DFT results

- dissociation of adsorbed SiF2N(CH3)2 into adsorbed SiFN(CH3)2 and F on Mo/Si-terminated tetragonal MoSi2(110): rev-vdW-DF2 Si-F distance in the transition state (breaking bond) 2.31 Å, magnitude of the transition state's imaginary frequency (rigid slab) 161 cm-1, net Bader charge on the adsorbate in the transition state -0.60 e, zero-point correction to the forward barrier -0.05 eV